Relaxed structures from a DFT study of N on O's site near the interface of amorphous Al2O3 on amorphous In3GaZn2O8

They can include metastable forms and reference structures, such as a clean host or a free molecule. Learned potentials proposed many of the starting structures, and made any amorphous part.

A periodic cell (Al104Ga20In60NO315Zn40, charge +5), relaxed in HSE06:
540
Lattice="11 11 0 -11 11 0 0 0 26.1985" pbc="T T T"
O -3.466 9.432 0.239
O 0.326 10.069 0.203
O 0.307 21.048 0.22
O 7.511 9.482 0.303
In -2.711 3.524 0.39
O 5.407 7.154 0.366
In -2.814 14.538 0.354
In 2.557 3.727 0.619
O -5.48 7.148 0.636
Zn -4.074 11.201 0.74
In 2.563 14.761 0.665
Zn -7.435 11.306 0.756
Zn 6.912 11.262 0.836
Zn 3.602 11.377 0.782
O -1.81 16.188 0.949
Ga -5.321 16.307 0.948
O -1.747 5.182 1.022
Ga -5.271 5.269 1.075
In 3.433 7.483 1.117
O 1.31 7.729 1.137
In -1.615 9.097 1.069
O -5.003 14.21 1.061
In 3.453 18.443 1.095
O 1.301 18.698 1.141
In -1.614 20.131 1.06
O 5.986 14.234 1.194
O 3.827 5.225 1.38
In 0.116 6.015 1.403
In 0.051 17.021 1.376
O 3.849 16.214 1.451
Zn 0.073 2.429 1.623
Zn 0.029 13.415 1.577
O -1.794 2.27 1.734
O 3.26 9.688 1.74
O -1.846 13.271 1.656
O -7.748 9.652 1.751
Zn 1.324 9.763 1.937
O -7.707 13.017 1.887
Zn -9.684 9.692 1.954
O 3.277 13.065 1.952
O 1.062 3.995 2.271
O 1.016 14.961 2.285
O -1.493 7.49 2.382
O -5.127 11.113 2.381
O -1.578 18.511 2.365
O 5.811 11.172 2.459
O -2.141 10.51 2.568
O 8.836 10.535 2.574
O -10.124 11.806 2.582
O 0.839 11.819 2.58
O -4.525 16.724 2.636
Zn -2.591 16.772 2.63
Zn -2.514 5.741 2.716
In -5.635 13.099 2.674
O -4.448 5.671 2.756
In 5.321 13.175 2.806
O -7.108 7.253 3.168
O 3.993 7.273 3.156
Zn 4.096 5.125 3.358
Zn 4.05 16.183 3.444
Zn -2.134 2.739 3.549
Ga -0.691 11.11 3.505
Ga 10.317 11.129 3.471
Ga -8.631 12.546 3.474
Ga 2.3 12.579 3.494
Zn -2.147 13.751 3.465
O 0.631 6.531 3.624
In -6.783 9.422 3.588
O 0.249 9.468 3.627
In 4.263 9.526 3.559
O 0.509 17.505 3.594
O 0.205 20.454 3.621
O -3.835 12.95 3.916
O -1.623 15.542 3.945
O -1.537 4.516 4.034
O 7.142 13.008 3.966
Ga -0.75 7.748 4.079
In -3.771 10.69 4.08
In 7.242 10.756 4.14
O -6.302 14.445 4.078
Ga -0.846 18.758 4.067
O -4.899 8.948 4.212
O 6.123 8.995 4.18
Zn 2.246 18.108 4.247
In 0.659 4.461 4.294
Zn 2.393 7.105 4.316
O -7.455 11.348 4.285
O 3.459 11.377 4.314
O 4.669 14.531 4.251
In 0.587 15.447 4.304
In -4.585 6.903 4.522
In 6.314 6.956 4.462
O -0.974 1.49 4.626
O -0.948 12.548 4.598
O 2.711 5.259 4.823
O 1.766 2.578 4.892
O -2.456 7.17 4.938
O 2.582 16.285 4.861
O -2.545 18.169 4.943
O 1.728 13.585 4.952
O -8.137 8.694 5.21
O 2.972 8.734 5.225
Zn 1.206 9.512 5.338
Zn 1.109 20.498 5.385
O -2.185 10.217 5.537
In -4.762 13.95 5.488
O -4.127 5.013 5.65
O 8.749 10.221 5.609
In 6.28 13.908 5.638
O -4.266 16.042 5.583
O -0.161 8.143 5.89
In -2.14 16.124 5.922
O -0.248 19.112 5.867
Zn -6.652 11.522 6.028
O 6.272 11.541 5.984
O -4.611 11.55 6.014
In -2.029 4.967 6.059
Zn 4.258 11.549 6.058
In 3.039 3.867 6.229
O -5.809 6.975 6.233
In 3.102 14.887 6.207
O 0.144 4.868 6.289
O 5.198 7.071 6.257
In -2.038 12.152 6.313
O -0.014 15.841 6.28
Zn 1.093 1.593 6.505
In 9.123 12.091 6.486
Zn 1.129 12.573 6.546
O -6.484 13.421 6.609
O -2.891 14.067 6.609
In -2.168 8.39 6.696
O 4.474 13.407 6.676
O -2.928 2.98 6.781
In -2.222 19.449 6.763
O -9.883 10.667 6.875
O 1.293 10.651 6.859
Zn 0.37 6.602 7.03
Zn 0.299 17.583 7.013
In -7.179 8.204 7.053
In 3.934 8.375 7.114
Zn -5.25 16.528 7.216
Zn -5.119 5.51 7.261
O -0.445 2.115 7.48
O -1.656 6.454 7.607
O -6.691 10.226 7.561
O -1.748 17.482 7.58
O 4.261 10.421 7.707
O -0.439 12.645 7.712
O 2.095 2.779 7.781
O 1.834 7.748 7.843
O 2.063 13.838 7.83
O 1.714 18.758 7.845
O 4.108 4.737 8.032
O -3.717 8.825 7.995
O 7.122 8.834 7.974
In -4.624 10.759 8.007
In 6.418 10.841 7.98
O 4.145 15.746 8.017
Ga 1.089 9.431 8.17
Ga 0.904 20.48 8.226
O -2.817 11.785 8.321
O 8.34 11.608 8.399
In -3.417 13.917 8.613
In -7.055 13.535 8.687
In 4.041 13.604 8.744
O -0.706 9.234 8.78
O -4.244 15.872 8.822
O -0.849 20.226 8.822
O -4.163 4.927 8.887
In 7.779 13.841 8.882
O -5.077 12.783 9.031
O 5.956 12.757 8.99
In 0.337 3.053 9.107
Zn -2.33 5.671 9.25
O -6.686 7.848 9.163
O 4.325 8.128 9.211
In -1.118 11.236 9.195
In 0.463 13.953 9.197
Zn -2.492 16.707 9.155
O -1.682 14.787 9.593
O -1.58 3.899 9.746
Zn 2.327 7.523 9.785
In 6.461 8.22 9.826
O -9.175 9.63 9.835
In -7.063 9.916 9.805
Zn 2.238 18.468 9.779
In -4.346 8.176 9.864
O 1.819 9.708 9.86
In 3.88 10.232 9.944
In 4.813 16.393 9.922
In 4.698 5.246 9.975
O -7.495 11.94 10.004
O -4.998 10.134 10.121
In 9.403 11.102 10.102
O 6.015 10.265 10.24
O 0.029 1.287 10.263
O 3.211 12.237 10.277
Ga -0.926 19.105 10.333
O 1.719 3.909 10.388
O -2.422 7.31 10.447
Ga -0.783 8.184 10.42
O -2.568 18.244 10.38
O -0.071 12.347 10.494
O 0.432 17.906 10.519
O 0.546 6.979 10.587
O 1.766 14.756 10.627
Zn -9.31 11.486 10.677
O -6.567 14.325 10.705
O 4.621 14.496 10.675
Zn 6.151 12.333 10.907
Zn -5.615 12.492 10.891
O 8.093 12.66 10.875
O 3.169 6.334 11.047
O 5.943 6.525 10.995
O -4.985 6.594 11.104
Zn 0.997 10.916 11.247
O 3.118 17.279 11.152
O -3.023 12.47 11.299
Ga 3.146 13.715 11.422
O -1.164 20.533 11.534
Ga 2.827 3.056 11.648
O -0.674 9.599 11.623
In -1.996 14.394 11.627
In 1.24 16.445 11.778
In -1.78 2.998 11.929
In 1.304 5.462 11.868
O 3.842 9.434 11.986
O -7.268 9.499 12.018
Zn -3.088 6.493 12.184
N -2.545 11.731 12.208
Zn -3.297 17.63 12.171
In 4.502 7.379 12.3
In -6.516 7.463 12.319
O -8.859 12.484 12.303
O -0.317 15.126 12.372
O -0.119 3.974 12.465
O -2.993 4.632 12.639
O 5.408 12.137 12.649
O -3.237 15.693 12.597
O 6.299 8.373 12.745
O -5.587 12.19 12.745
O -4.789 8.522 12.781
Zn 5.593 10.22 12.783
O 2.842 4.342 12.925
Zn -5.473 10.307 12.862
O -1.664 12.28 12.853
O 1.681 11.18 13.017
O 2.98 13.88 13.25
O -0.926 1.436 13.338
Ga -1.062 19.985 13.311
Ga -0.988 9.077 13.365
O -2.26 7.751 13.507
O -2.259 18.583 13.541
Ga 0.893 1.489 13.633
In 2.533 9.349 13.597
In -8.545 9.395 13.653
O 0.633 19.296 13.669
O 0.711 5.807 13.966
O 3.465 7.48 14.03
O 0.661 8.553 14.035
Ga 1.847 12.647 14.042
O 1.032 16.538 13.96
O 3.377 18.455 14.007
Ga 5.934 13.019 14.147
O 5.694 14.867 14.146
Al -0.143 15.233 14.098
Al -0.028 4.246 14.189
Al -3.462 4.219 14.286
Ga -5.079 13.033 14.265
O -5.329 14.864 14.28
Al -3.508 15.274 14.311
O 7.73 13.414 14.422
Zn 3.835 4.467 14.477
O -9.609 10.952 14.528
O -3.245 13.456 14.525
Zn 3.856 15.208 14.456
In -3.903 8.491 14.633
In 7.156 8.466 14.646
O 6.38 10.413 14.645
O -4.592 10.473 14.73
O 0.571 13.773 14.694
O 0.99 2.935 14.779
O 9.453 9.929 14.841
O -1.429 10.1 14.912
O -1.623 15.59 14.945
Al 0.781 18.014 14.89
O -1.545 4.478 15.081
Al 0.702 7.114 15.056
In 9.189 12.095 15.226
O -3.724 5.673 15.38
In -1.955 12.094 15.409
O -3.757 16.735 15.385
O 3.025 9.389 15.638
O -7.953 9.325 15.704
Al -7.386 7.57 15.85
O 1.854 11.985 15.826
O -0.746 18.22 15.825
O -0.845 7.271 15.943
O -5.413 7.618 15.949
Al 3.65 7.614 15.887
O 5.248 12.566 15.9
O 4.023 16.646 15.869
O 4.058 5.783 16.004
Al -2.036 5.934 16.005
O 5.616 7.684 15.996
O -5.739 12.561 15.968
Al -2.056 17.016 15.966
O 1.932 6.877 16.235
Al 6.189 11.071 16.248
O 1.91 17.794 16.188
O 3.039 3.554 16.342
Al -1.25 8.986 16.344
Al -9.153 10.518 16.258
O 2.952 14.382 16.272
Al -1.188 19.929 16.296
Al -5.259 5.805 16.404
Al -4.887 11.034 16.355
Al 5.77 5.857 16.463
Al 1.899 10.382 16.467
Al 1.114 13.542 16.525
Al 1.249 2.669 16.56
O 8.125 8.381 16.631
O -2.957 8.534 16.611
O -0.588 2.091 16.699
Al 2.346 16.112 16.667
Al 2.399 5.221 16.801
O 7.85 11.415 16.769
O -0.666 13 16.785
O -3.221 11.377 16.895
O -8.929 12.142 16.866
O 0.307 20.712 16.911
O 0.322 9.703 17.025
Al 4.535 13.795 17.023
Al -6.449 13.858 17.004
O 0.602 15.26 16.987
O 0.688 4.362 17.083
O -5.24 15.161 17.246
O 5.536 9.869 17.336
O 5.703 15.134 17.252
Al -1.23 3.58 17.422
O -5.542 9.792 17.401
Al -1.232 14.571 17.445
Al -4.489 8.242 17.5
Al 6.551 8.291 17.504
O -2.116 16.134 17.512
O -2.115 5.159 17.577
O -7.191 7.695 17.83
O 8.04 13.885 17.823
O 3.788 7.89 17.887
O -2.933 13.863 17.886
O -4.392 6.381 17.957
O -4.382 17.398 18.012
Al -3.747 4.442 18.136
O 2.674 10.538 18.079
Al -3.727 15.443 18.141
O -8.421 10.24 18.183
Al -6.957 9.347 18.338
Al 4.145 9.535 18.343
Al 7.908 12.229 18.347
Al -3.125 12.22 18.437
O 2.501 16.241 18.412
O 2.565 5.391 18.546
O -6.803 13.018 18.481
O 4.15 12.971 18.53
O 1.416 13.351 18.479
Al -8.478 12.118 18.712
Al 0.824 20.619 18.653
O 1.429 2.593 18.781
Al 0.747 9.595 18.794
Al 2.652 17.918 18.91
Al 1.106 4.406 19.111
Al 2.804 7.04 19.096
Al 2.583 12.118 19.062
Al 1.049 15.367 19.061
O 1.298 18.987 19.128
O -0.801 3.507 19.2
O -4.203 8.524 19.245
O 6.775 8.573 19.245
O -4.571 11.582 19.197
O 6.458 11.647 19.165
O -0.694 14.47 19.188
O -0.862 20.106 19.246
O 1.375 8.051 19.271
O -0.884 9.088 19.348
O 9.33 11.887 19.345
O -1.671 11.843 19.39
O 0.004 16.76 19.421
Al -0.119 1.859 19.524
O 0.025 5.778 19.48
O -10.203 11.219 19.524
Al -0.12 12.781 19.492
O 0.846 11.18 19.6
Al -3.811 6.797 19.703
Al -3.821 17.876 19.715
O -3.515 4.76 19.88
O -3.46 15.665 19.884
Al -0.366 18.456 19.891
Al -1.583 5.044 19.978
Al -0.372 7.427 19.981
Al -5.968 12.525 19.998
Al -1.595 16.064 19.967
O -2.108 17.822 20.01
O -2.103 6.816 20.061
O -6.525 9.334 20.121
O 4.495 9.65 20.055
Al 5.104 12.534 20.061
Al 9.447 10.357 20.246
Al -4.686 9.96 20.301
Al 6.314 10.01 20.321
Al -1.587 10.341 20.34
O -7.693 11.868 20.401
O 3.385 17.749 20.495
O 3.337 11.959 20.639
O 3.532 6.8 20.696
O 1.837 15.236 20.811
O 1.814 4.319 20.919
O 6.011 6.325 20.925
O -5.112 6.397 20.855
O 7.945 10.206 21.047
O -5.103 13.799 20.986
O 5.905 13.882 20.981
O -3.1 10.197 21.095
O 0.478 12.922 21.195
O 0.424 1.896 21.258
Al -6.244 7.745 21.268
Al -4.802 15.569 21.306
Al 6.107 15.667 21.335
Al -10.067 11.18 21.429
O -5.493 11.34 21.391
O -8.957 9.802 21.535
O 1.983 9.833 21.547
Al -7.249 10.467 21.472
O 5.634 11.421 21.451
Al 3.749 10.367 21.588
Al 0.914 11.224 21.586
O -1.189 15.643 21.62
Al 2.902 16.465 21.585
O 0.1 18.435 21.606
O -1.173 4.646 21.655
Al 2.918 5.477 21.684
O 0.095 7.45 21.684
O 10.389 10.405 21.709
Al 4.953 7.484 21.799
O -0.651 10.46 21.797
O -4.914 8.773 21.943
O 6.145 8.82 21.957
Al 1.333 3.087 22.089
Al 1.35 14.108 22.092
O 4.337 15.607 22.194
O 4.327 4.55 22.266
Al -4.509 12.619 22.323
Al 6.506 12.759 22.323
Al 1.651 8.199 22.408
Al 1.653 19.132 22.376
Al 0.045 16.771 22.515
Al 0.093 5.762 22.555
O -7.437 8.198 22.573
O 3.591 8.498 22.601
Al -3.547 9.539 22.671
Al 7.539 9.627 22.654
O -2.855 13.272 22.69
O 8.16 13.321 22.72
O 1.824 17.25 22.737
O -3.843 4.87 22.838
O 1.881 6.359 22.812
O -3.829 15.829 22.833
Al -2.199 4.109 23.003
O -8.296 13.349 22.99
Al -2.189 15.105 22.985
O 2.741 13.527 23.058
O 0.653 4.068 23.341
O -7.083 10.856 23.288
O 3.973 10.996 23.332
O 0.552 15.04 23.308
O -10.049 11.376 23.421
O 1.037 11.544 23.424
Al -0.557 21.017 23.416
O -2.124 8.844 23.469
Al -0.692 9.931 23.458
Al -6.909 14.312 23.491
Al 4.138 14.478 23.549
O -2.048 19.93 23.464
O 5.092 6.753 23.567
O -4.047 11.046 23.55
O 7.059 11.121 23.615
O -5.468 13.315 23.676
O 5.566 13.422 23.716
O -1.259 16.896 23.746
O -1.21 5.867 23.793
O 0.695 8.871 23.872
Al -8.417 11.794 23.862
Al 2.665 11.968 23.909
O 0.702 19.775 23.851
O -6.06 6.379 24.132
Al -4.503 16.842 24.134
Al -6.915 7.856 24.207
Al 4.099 8.087 24.235
Al -4.502 5.731 24.255
Al -5.654 10.76 24.332
Al -2.439 12.538 24.263
Al 8.489 12.469 24.271
Al -1.823 7.338 24.442
Al 5.413 10.922 24.362
Al -1.799 18.405 24.398
O -1.194 11.299 24.55
O -1.66 3.366 24.62
O 9.802 11.317 24.585
O -1.689 14.348 24.602
O -5.663 9.052 24.797
O 5.358 9.21 24.832
O -3.513 18.172 24.799
O -3.506 7.071 24.873
Al 0.063 3.836 24.965
Al 0.053 14.812 24.959
O 2.769 8.047 25.338
Al 0.525 11.584 25.319
O -7.037 14.348 25.273
O 3.993 14.421 25.332
O 2.766 19.016 25.347
Al 0.484 0.59 25.373
O -8.701 11.558 25.539
Al -5.369 13.525 25.545
O -4.547 15.708 25.485
O -4.436 4.569 25.587
Al 0.967 8.424 25.624
O 2.333 11.618 25.564
O -3.579 12.783 25.611
Al 5.686 13.653 25.625
Al 0.97 19.389 25.616
O 7.448 12.806 25.686
O -0.783 7.788 25.778
Al -4.513 8.181 25.832
Al 6.508 8.271 25.799
O -5.852 11.718 25.82
O 0.418 13.295 25.834
O -0.791 18.766 25.792
O 0.462 2.32 25.863
O 5.175 11.829 25.869
O 1.008 4.934 25.968
O 0.985 15.909 25.974
